compound, symmetry, theory, result, experimental value
MgZrO3, R3c, r2SCAN, density 4.73 g/cm³; energy above competing phases 48 meV/atom; cohesive energy 6.57 eV/atom, -
orthorhombic MoMn₂C, Pnma, r2SCAN, density 8.31 g/cm³; cohesive energy 4.88 eV/atom; states at Fermi level 0.482 per eV per atom, -
hexagonal Cr₈IrC₇, P-6m2, PBEsol, density 8.31 g/cm³; energy above competing phases 32 meV/atom; states at Fermi level 0.34 per eV per atom, -
LaYTiO5, P21/c, r2SCAN, density 5.66 g/cm³; energy above competing phases 61 meV/atom; cohesive energy 7.02 eV/atom, -
monoclinic PdZrO₃, C2, r2SCAN, density 6.76 g/cm³; energy above competing phases 81 meV/atom; cohesive energy 6.06 eV/atom, -
rhombohedral CaMgO₂, R-3m, r2SCAN, density 3.48 g/cm³; energy above competing phases 93 meV/atom; cohesive energy 5.37 eV/atom, -
tetragonal La₂ZnO₄, I4/mmm, r2SCAN, density 6.60 g/cm³; cohesive energy 5.99 eV/atom, -
monoclinic InGaV₂O₆, P2₁, r2SCAN+U, density 5.62 g/cm³; energy above competing phases 31 meV/atom, -
monoclinic Ni₃Mo₂N₄, P2/m, r2SCAN, density 8.09 g/cm³; energy above competing phases 31 meV/atom; cohesive energy 5.19 eV/atom; states at Fermi level 0.25 per eV per atom, -
Mn2IrPd3Zn3, P-1, r2SCAN, density 10.77 g/cm³; energy above competing phases 35 meV/atom; cohesive energy 3.86 eV/atom; states at Fermi level 0.30 per eV per atom, -
monoclinic MoAu₃P₂, P2₁/m, r2SCAN+rVV10, density 11.99 g/cm³; energy above competing phases 46 meV/atom; cohesive energy 4.33 eV/atom; states at Fermi level 0.20 per eV per atom, -
Sr2B, C2/m, r2SCAN, density 2.71 g/cm³; cohesive energy 3.38 eV/atom; states at Fermi level 0.46 per eV per atom, -
triclinic HfMoO₅, P-1, r2SCAN+rVV10, density 7.03 g/cm³; energy above competing phases 45 meV/atom; cohesive energy 6.66 eV/atom, -
triclinic Ta₂SbO₇, P1, r2SCAN+rVV10, density 8.13 g/cm³; energy above competing phases 10 meV/atom; cohesive energy 6.59 eV/atom, -
hexagonal FeCr₃N₈, P-6m2, r2SCAN, density 5.64 g/cm³; energy above competing phases 312 meV/atom; cohesive energy 4.60 eV/atom, -
pyrochlore Mn₂Sc₂O₇, -, r2SCAN, density 4.72 g/cm³; energy above competing phases -25 meV/atom; cohesive energy 6.00 eV/atom, -
trigonal RhO₂, P-3m1, r2SCAN, density 6.40 g/cm³; cohesive energy 4.45 eV/atom; states at Fermi level 0.592 per eV per atom, RhO2 (P42/mnm): density = 7.2 g/cm³
monoclinic RbPbCl₃, Cm, r2SCAN+rVV10, density 4.02 g/cm³; energy above competing phases 99 meV/atom; cohesive energy 3.29 eV/atom, -
rhombohedral BeB₂O₄, R-3, r2SCAN, density 3.16 g/cm³; energy above competing phases -25 meV/atom; cohesive energy 6.64 eV/atom, -
trigonal TiFeAl, P-3m1, r2SCAN, density 5.30 g/cm³; energy above competing phases 12 meV/atom; cohesive energy 4.66 eV/atom; states at Fermi level 0.15 per eV per atom, -
YNiNbO5, P-1, r2SCAN+U, density 5.59 g/cm³; energy above competing phases 72 meV/atom, -
Fe3Si4O12, P1, r2SCAN+U+rVV10, density 3.47 g/cm³, -
tetragonal Nb₄Si, P4/nmm, r2SCAN, density 7.78 g/cm³; energy above competing phases 141 meV/atom; cohesive energy 6.33 eV/atom; states at Fermi level 0.73 per eV per atom, Nb4Si (phase not stated): density = 8.01 g/cm³ (pycnometric)
monoclinic Mn₄IrGa, P2₁/m, r2SCAN, density 9.50 g/cm³; energy above competing phases 14 meV/atom; cohesive energy 4.12 eV/atom; states at Fermi level 0.38 per eV per atom, -